At the r²SCAN level, Ni4CdIn (F-43m) shows a crystallographic density Dx of 9.52 g cm⁻³, a decomposition energy (negative if stable) of 100 meV atom⁻¹, a cohesive energy (E_coh) of 3.66 eV atom⁻¹ and a D(EF) of 0.94 per eV per atom.
At the r2SCAN+U level, NiF3 (P2_12_12_1) shows a crystallographic density Dx of 4.70 g cm⁻³ and a decomposition energy (negative if stable) of 45 meV atom⁻¹.
According to r²SCAN, LaScSe3 (Cmcm) has a crystallographic density Dx of 5.51 g cm⁻³ and a cohesive energy (E_coh) of 5.28 eV atom⁻¹.
Experimentally, FeV2O4 (Fd-3m) has a density of 4.89 g/cm³ (spinel, X-ray density). At the r2SCAN+U level, FeV2O4 (Fd-3m) shows a crystallographic density Dx of 4.83 g cm⁻³ and a decomposition energy (negative if stable) of -35 meV atom⁻¹.